DFT results

## CaLa₃AlS₇ in P6₃
r²SCAN results
remark: no self-trapped carrier was found
self-trapping energy of the hole polaron: 0.00 eV

## Ba₈Nb₇O₂₄ in P-3m1
r²SCAN results
magnetization M: 0.00 μB per atom

## ordered MgTe₀.₅Se₀.₅ in R3m, Sb substituting for Te (Sb_{Te})
the study of a defect (r2SCAN+rVV10, along one configuration coordinate) results
defect emission linewidth (FWHM) at T = 300 K: 0.37 eV
Huang-Rhys factor of the defect: 16.4

## Mn16GeSi15O48 in P1
r2SCAN+U results
bulk modulus B: 91 GPa

## Pt₇In in Fm-3m
r²SCAN results
magnetization M: 0.00 μB per atom

## HfSnNb₂(PO₄)₆ in R3
r2SCANh results
formation enthalpy: -2.65 eV per atom

## NaLa₂Ag₃Te₈ in P4mm
r2SCAN+rVV10 results
average volume per atom: 28.8 A^3/atom

## KNb₆S₈ in P-3
r²SCAN results
elongation of the Wulff polyhedron: 1.09
flatness of the Wulff construction: 1
area fraction of the dominant facet family in the Wulff shape: 32 %
surface energy weighted by Wulff facet area fractions: 1.005 J/m^2
E_form (5 nm NP): -1.215 eV per atom
Wadell sphericity of the Wulff polyhedron: 0.96